Simulation summary

According to harmonic transition-state theory on rev-vdW-DF2, SiFI2(a) → SiFI(a) + I(a) on the Si-terminated (10-12) face of TaSi2 (remark: this method missed its lab check on barriers) has a log10 of the forward rate constant in s⁻¹ (200 °C) of 11.4, a log10 of the forward rate constant in s⁻¹ (300 °C) of 11.7 and a log10 of the forward rate constant in s⁻¹ (400 °C) of 11.8.

At the harmonic transition-state theory on optB88-vdW//rev-vdW-DF2 level, the reaction MoOCl4* + Si* → MoOCl3* + SiCl* on Si-terminated tetragonal MoSi2(112) (remark: the same calculation in rev-vdW-DF2 missed its lab check on barriers; the surface itself rearranges) shows a log10 of the forward rate constant in s⁻¹ (200 °C, per site at unit coverages) of 6.0, a log10 of the forward rate constant in s⁻¹ (300 °C, per site at unit coverages) of 7.2, a log10 of the forward rate constant in s⁻¹ (400 °C, per site at unit coverages) of 8.0 and a log10 of the backward rate constant in s⁻¹ (300 °C, per site at unit coverages) of 1.7.

At the harmonic transition-state theory on RPBE//rev-vdW-DF2 level, the dissociation of adsorbed CH3OH into adsorbed CH3O and adsorbed H on the Ru/Si-terminated (110) surface of CsCl-type RuSi shows a log10 of the forward rate constant in s⁻¹ (200 °C) of 6.4, a log10 of the forward rate constant in s⁻¹ (300 °C) of 7.5, a log10 of the forward rate constant in s⁻¹ (400 °C) of 8.3, a log10 of the backward rate constant in s⁻¹ (300 °C, per site at unit coverages) of 4.5 and a log10 of the reaction probability per collision from the gas (300 °C) of -8.9.

At the harmonic transition-state theory on RPBE//rev-vdW-DF2 level, the elementary step CH3CCHC(CH3)O* → CH3CCHCCH3* + O* at the Al/Ni-terminated (110) surface of NiAl shows a log10 of the forward rate constant in s⁻¹ (200 °C) of 9.1, a log10 of the forward rate constant in s⁻¹ (300 °C) of 9.9, a log10 of the forward rate constant in s⁻¹ (400 °C) of 10.4 and a log10 of the backward rate constant in s⁻¹ (300 °C, per site at unit coverages) of 6.5.

According to harmonic transition-state theory on RPBE//rev-vdW-DF2, SiH3OCH3(a) → SiH2OCH3(a) + H(a) on the Si-terminated (10-12) face of NbSi2 has a log10 of the forward rate constant in s⁻¹ (200 °C) of 13.0, a log10 of the forward rate constant in s⁻¹ (300 °C) of 13.1, a log10 of the forward rate constant in s⁻¹ (400 °C) of 13.1 and a log10 of the reaction probability per collision from the gas (300 °C) of -3.1.

At the harmonic transition-state theory on RPBE//rev-vdW-DF2 level, the reaction CC(O)CHCO* → OCCHCO* + C* on Ru(10-11) shows a log10 of the forward rate constant in s⁻¹ (200 °C) of 9.2, a log10 of the forward rate constant in s⁻¹ (300 °C) of 10.1, a log10 of the forward rate constant in s⁻¹ (400 °C) of 10.7 and a log10 of the backward rate constant in s⁻¹ (300 °C, per site at unit coverages) of 1.8.

According to harmonic transition-state theory on rev-vdW-DF2, *CH3CHCH2 → *CH2CHCH2 + *H over Rh(211) (remark: this method missed its lab check on barriers) has a log10 of the forward rate constant in s⁻¹ (200 °C) of 12.0, a log10 of the forward rate constant in s⁻¹ (300 °C) of 12.1, a log10 of the forward rate constant in s⁻¹ (400 °C) of 12.2, a log10 of the backward rate constant in s⁻¹ (300 °C, per site at unit coverages) of 7.1 and a log10 of the reaction probability per collision from the gas (300 °C) of 0.0.

According to harmonic transition-state theory on r2SCAN+rVV10//rev-vdW-DF2, the elementary step *SiO → *O + *Si on Mo(111) (remark: the same calculation in rev-vdW-DF2 missed its lab check on barriers) has a log10 of the forward rate constant in s⁻¹ (200 °C) of 7.5, a log10 of the forward rate constant in s⁻¹ (300 °C) of 8.4, a log10 of the forward rate constant in s⁻¹ (400 °C) of 9.1, a log10 of the backward rate constant in s⁻¹ (300 °C, per site at unit coverages) of 4.2 and a log10 of the reaction probability per collision from the gas (300 °C) of 0.0.

According to harmonic transition-state theory on rev-vdW-DF2, the reaction Al(C2H5)F2* → AlF2* + C2H5* on Al-terminated γ-TiAl(110) (remark: this method missed its lab check on barriers; no saddle was found on the path) has a log10 of the forward rate constant in s⁻¹ (200 °C) of 7.6, a log10 of the forward rate constant in s⁻¹ (300 °C) of 8.7, a log10 of the forward rate constant in s⁻¹ (400 °C) of 9.5, a log10 of the backward rate constant in s⁻¹ (300 °C, per site at unit coverages) of 12.6 and a log10 of the reaction probability per collision from the gas (300 °C) of 0.0.

According to harmonic transition-state theory on rev-vdW-DF2, the reaction SiHCl3* → SiHCl2* + Cl* on Si-terminated MnP-type RhSi(011) (axes b < a < c) (remark: this method missed its lab check on barriers; the path may rise further; only an estimate, as no saddle converged) has a log10 of the forward rate constant in s⁻¹ (200 °C) of 10.7, a log10 of the forward rate constant in s⁻¹ (300 °C) of 11.0, a log10 of the forward rate constant in s⁻¹ (400 °C) of 11.2, a log10 of the backward rate constant in s⁻¹ (300 °C, per site at unit coverages) of -1.6 and a log10 of the reaction probability per collision from the gas (300 °C) of -1.0.

At the harmonic transition-state theory on r2SCAN+rVV10//rev-vdW-DF2 level, CHNH* dissociation to CH* + NH* on Al3Ta(110)-Al (remark: the same calculation in rev-vdW-DF2 missed its lab check on barriers) shows a log10 of the forward rate constant in s⁻¹ (200 °C) of 4.7, a log10 of the forward rate constant in s⁻¹ (300 °C) of 6.1, a log10 of the forward rate constant in s⁻¹ (400 °C) of 7.1 and a log10 of the backward rate constant in s⁻¹ (300 °C, per site at unit coverages) of -2.8.

According to harmonic transition-state theory on r2SCAN+rVV10//rev-vdW-DF2, the reaction acac* + N2H4* → Hacac* + NH2NH* on Ni(111) (Hacac: acetylacetone (enol), acac: acetylacetonate) (remark: the same calculation in rev-vdW-DF2 missed its lab check on barriers) has a log10 of the forward rate constant in s⁻¹ (200 °C, per site at unit coverages) of 7.2, a log10 of the forward rate constant in s⁻¹ (300 °C, per site at unit coverages) of 8.1, a log10 of the forward rate constant in s⁻¹ (400 °C, per site at unit coverages) of 8.7 and a log10 of the backward rate constant in s⁻¹ (300 °C, per site at unit coverages) of 8.6.

At the harmonic transition-state theory on optB88-vdW//rev-vdW-DF2 level, the reaction C2H5(a) → C2H4(a) + H(a) on δ-Ni2Si(100), Ni termination, b < a < c axis convention (remark: the same calculation in rev-vdW-DF2 missed its lab check on barriers) shows a log10 of the forward rate constant in s⁻¹ (200 °C) of 10.4, a log10 of the forward rate constant in s⁻¹ (300 °C) of 10.9, a log10 of the forward rate constant in s⁻¹ (400 °C) of 11.3 and a log10 of the backward rate constant in s⁻¹ (300 °C, per site at unit coverages) of 8.6.

According to harmonic transition-state theory on optB88-vdW//rev-vdW-DF2, the elementary step CH2NCHC(CH2)O* + O* → CH2C(O)CHNCH* + OH* on Cu(111) (remark: the same calculation in rev-vdW-DF2 missed its lab check on barriers) has a log10 of the forward rate constant in s⁻¹ (200 °C, per site at unit coverages) of 2.6, a log10 of the forward rate constant in s⁻¹ (300 °C, per site at unit coverages) of 4.4, a log10 of the forward rate constant in s⁻¹ (400 °C, per site at unit coverages) of 5.7 and a log10 of the backward rate constant in s⁻¹ (300 °C, per site at unit coverages) of 5.1.

At the harmonic transition-state theory on rev-vdW-DF2 level, the elementary step CoCl2* + SiH3* → CoCl* + SiH3Cl* on Si-terminated CoSi2(111) (remark: this method missed its lab check on barriers; only an estimate, as no saddle converged; further bonds break past the saddle) shows a log10 of the forward rate constant in s⁻¹ (200 °C, per site at unit coverages) of 6.3, a log10 of the forward rate constant in s⁻¹ (300 °C, per site at unit coverages) of 7.3, a log10 of the forward rate constant in s⁻¹ (400 °C, per site at unit coverages) of 8.0 and a log10 of the backward rate constant in s⁻¹ (300 °C, per site at unit coverages) of 12.6.

According to harmonic transition-state theory on r2SCAN+rVV10//rev-vdW-DF2, the breakup of surface-bound SiH2N(CH3)2 into surface-bound SiHN(CH3)2 and H fragments on (021)-oriented, Si-terminated C49 TiSi2 (crystal axes chosen so that a < c < b) (remark: the same calculation in rev-vdW-DF2 missed its lab check on barriers) has a log10 of the forward rate constant in s⁻¹ (200 °C) of 10.8, a log10 of the forward rate constant in s⁻¹ (300 °C) of 11.2, a log10 of the forward rate constant in s⁻¹ (400 °C) of 11.5 and a log10 of the backward rate constant in s⁻¹ (300 °C, per site at unit coverages) of 6.6.

According to harmonic transition-state theory on optB88-vdW//rev-vdW-DF2, the reaction Al(CH3)2Cl* → Al(CH3)Cl* + CH3* on Al/Co-terminated CoAl(110) precovered with 1.9 (EtCp) per nm² (1.6 nm² cell) (remark: the same calculation in rev-vdW-DF2 missed its lab check on clean surfaces' barriers; the program warned about an electronic state; it may split as it lands; may be too fast, as any rise to the separated fragments isn't counted) has a log10 of the forward rate constant in s⁻¹ (200 °C) of 7.7, a log10 of the forward rate constant in s⁻¹ (300 °C) of 8.4 and a log10 of the forward rate constant in s⁻¹ (400 °C) of 8.9.

At the harmonic transition-state theory on rev-vdW-DF2 level, the reaction CH3NH2* → CH3NH* + H* on Si-terminated HfSi(210) (axes b < c < a) (remark: this method missed its lab check on barriers) shows a log10 of the forward rate constant in s⁻¹ (200 °C) of 2.9, a log10 of the forward rate constant in s⁻¹ (300 °C) of 4.6, a log10 of the forward rate constant in s⁻¹ (400 °C) of 5.9, a log10 of the backward rate constant in s⁻¹ (300 °C, per site at unit coverages) of 7.3 and a log10 of the reaction probability per collision from the gas (300 °C) of -0.1.

According to harmonic transition-state theory on rev-vdW-DF2, the reaction WBr5* → WBr4* + Br* on W(110) (remark: this method missed its lab check on barriers; it probably has a faster way to split; further bonds break past the saddle) has a log10 of the forward rate constant in s⁻¹ (200 °C) of 12.1, a log10 of the forward rate constant in s⁻¹ (300 °C) of 12.1, a log10 of the forward rate constant in s⁻¹ (400 °C) of 12.1, a log10 of the backward rate constant in s⁻¹ (300 °C, per site at unit coverages) of 2.1 and a log10 of the reaction probability per collision from the gas (300 °C) of 0.0.

At the harmonic transition-state theory on optB88-vdW//rev-vdW-DF2 level, the elementary step NHN* → N2* + H* at the Hf/N-terminated (100) surface of HfN (remark: the same calculation in rev-vdW-DF2 missed its lab check on barriers; the program warned about an electronic state) shows a log10 of the forward rate constant in s⁻¹ (200 °C) of 5.2, a log10 of the forward rate constant in s⁻¹ (300 °C) of 6.6, a log10 of the forward rate constant in s⁻¹ (400 °C) of 7.5 and a log10 of the backward rate constant in s⁻¹ (300 °C, per site at unit coverages) of 1.1.

According to harmonic transition-state theory on RPBE//rev-vdW-DF2, the step Co(CH2CHCH2)* + O* ⟶ CH2CHCH2O* + Co* on the Co(0001) slab (remark: the saddle is only one stage's, and another may be higher; DFT didn't follow the whole path) has a log10 of the forward rate constant in s⁻¹ (200 °C, per site at unit coverages) of -4.9, a log10 of the forward rate constant in s⁻¹ (300 °C, per site at unit coverages) of -1.8, a log10 of the forward rate constant in s⁻¹ (400 °C, per site at unit coverages) of 0.4 and a log10 of the backward rate constant in s⁻¹ (300 °C, per site at unit coverages) of 4.9.

At the harmonic transition-state theory on RPBE//rev-vdW-DF2 level, the reaction CHCC* → CH* + C2* on Si-terminated IrSi(011) (axes b < a < c) shows a log10 of the forward rate constant in s⁻¹ (200 °C) of -3.0, a log10 of the forward rate constant in s⁻¹ (300 °C) of -0.2, a log10 of the forward rate constant in s⁻¹ (400 °C) of 1.7 and a log10 of the backward rate constant in s⁻¹ (300 °C, per site at unit coverages) of 7.5.

At the harmonic transition-state theory on r2SCAN+rVV10//rev-vdW-DF2 level, the reaction Mo((CH3)3CN)(N(CH3)2)* → Mo(N(CH3)2)* + (CH3)3CN* on Si-terminated Mo3Si(110) (remark: the same calculation in rev-vdW-DF2 missed its lab check on barriers; the barrier may be too low, as DFT didn't follow the whole path) shows a log10 of the forward rate constant in s⁻¹ (200 °C) of 2.6, a log10 of the forward rate constant in s⁻¹ (300 °C) of 4.5, a log10 of the forward rate constant in s⁻¹ (400 °C) of 5.8 and a log10 of the backward rate constant in s⁻¹ (300 °C, per site at unit coverages) of 7.7.

At the harmonic transition-state theory on r2SCAN+rVV10//rev-vdW-DF2 level, the dissociation step *CH2OH → *CH2 + *OH on the (110) facet of RhAl terminated by both Al and Rh (remark: the same calculation in rev-vdW-DF2 missed its lab check on barriers) shows a log10 of the forward rate constant in s⁻¹ (200 °C) of 8.2, a log10 of the forward rate constant in s⁻¹ (300 °C) of 9.0, a log10 of the forward rate constant in s⁻¹ (400 °C) of 9.7 and a log10 of the backward rate constant in s⁻¹ (300 °C, per site at unit coverages) of 4.0.